DFT results

Compound & Symmetry & System & Method & Result \\
\hline
RuNb2TiN4 & Pmm2, No. 25 & - & PET-OMAD-S (machine-learned potential) & lowest optical phonon at the zone centre (negative if imaginary) 134.2 cm⁻¹ \\
CuSi & Immm, No. 71 & under 2.5 GPa & r2SCAN meta-GGA & lowest optical phonon at the zone centre (negative if imaginary) 93.22 cm⁻¹ \\
GaRbC2O6 & R-3, No. 148 & in the unit cell of RbAlC2O6 & r2SCAN meta-GGA & lowest optical phonon at the zone centre (negative if imaginary) 90.05 cm⁻¹; mean electronic relative permittivity 2.656; long-wavelength refractive index (mean over directions) 1.630; birefringence (extraordinary less ordinary index) -0.190 \\
AlGa3N3P & P3m1, No. 156 & - & HSE06 hybrid DFT & lowest optical phonon at the zone centre (negative if imaginary) 86.92 cm⁻¹ \\